First-principles data

trigonal SrBi2O6 in P-31m, biaxial ε∥ = +4.5%, (10-10) plane by vdW-DF-cx → energy relative to the unstrained cell 21.20 meV/atom, mean in-plane stress, positive in tension 4.418 GPa
1T-TiS2, under uniaxial strain of -1% in the [11-20] direction by HSE06+D3(BJ) → energy relative to the unstrained cell 0.950 meV/atom, uniaxial stress, positive in tension -1.707 GPa
cubic LiScPtSn in F-43m, biaxial ε∥ = +3%, (001) plane by MACE-MPA-0 (machine-learned potential) → energy relative to the unstrained cell 10.11 meV/atom, mean in-plane stress, positive in tension 3.147 GPa
rhombohedral Cd2Zn2S3Te in R3m, biaxial ε∥ = -3%, (0001) plane by r²SCAN+D4 → energy relative to the unstrained cell 14.82 meV/atom, mean in-plane stress, positive in tension -3.362 GPa
WC-type ZrTe, under uniaxial strain of +0.75% in the [11-20] direction by CHGNet 0.3.0 (machine-learned potential) (remark: doubtful: it relaxed to a cell whose proportions differ from the given one's by over 8%) → energy relative to the unstrained cell 0.286 meV/atom, uniaxial stress, positive in tension 0.449 GPa
rhombohedral NaAgF6 in R-3, under uniaxial strain of -1% in the [1-100] direction by SevenNet-l3i5 (machine-learned potential) → energy relative to the unstrained cell 0.014 meV/atom, uniaxial stress, positive in tension -0.032 GPa
monoclinic Mg8SeSTe6 in Pm, +2% axial strain along [010] at fixed cross-section by DFT (r2SCAN) → energy relative to the unstrained cell 2.358 meV/atom, uniaxial stress, positive in tension 1.196 GPa
rhombohedral YAl3O6 in R3, +2.25% axial strain along [0001] at fixed cross-section by WC → energy relative to the unstrained cell 4.525 meV/atom, uniaxial stress, positive in tension 6.531 GPa
Hf2Mn3Ir in R-3m, -3% biaxial strain in the (11-20) plane by optPBE-vdW (remark: not the ground state; doubtful) → energy relative to the unstrained cell 30.78 meV/atom, mean in-plane stress, positive in tension -11.26 GPa
Pb4SSe2Te in P2/m, -0.8% biaxial strain in the (001) plane by GFN1-xTB (tight binding) → energy relative to the unstrained cell 0.857 meV/atom, mean in-plane stress, positive in tension -0.670 GPa
trigonal Y3As2Bi in P-3m1, biaxial ε∥ = -1.6%, (0001) plane by PET-OMat-S (machine-learned potential) → energy relative to the unstrained cell 4.224 meV/atom, mean in-plane stress, positive in tension -1.565 GPa
half-Heusler TiIrSb in F-43m, +2.4% axial strain along [110] at fixed cross-section by AM05 → energy relative to the unstrained cell 8.656 meV/atom, uniaxial stress, positive in tension 6.099 GPa